crystal, space group, case, functional, remark, density of states N(E) averaged over approximately EF ± 0.4 eV [states/eV per atom]
N₃Ti₂Zr, "I4/mmm, tetragonal", "lead dopant on a titanium site (PbTi), site fraction 1/10", r2SCAN+SOC, -, 0.365
B20 rhodium germanide, -, -, TPSS, doubtful, 0.302